Calculated properties

At the SevenNet-0+D3(BJ) (machine-learned potential) level, LaSeCl (F-43m, no. 216) shows a lowest q = 0 optical phonon frequency ν_opt (minus sign if imaginary) of 130.1 cm^-1. According to HSE06, VP (I41md) has a lowest q = 0 optical phonon frequency ν_opt (minus sign if imaginary) of 240.6 cm^-1.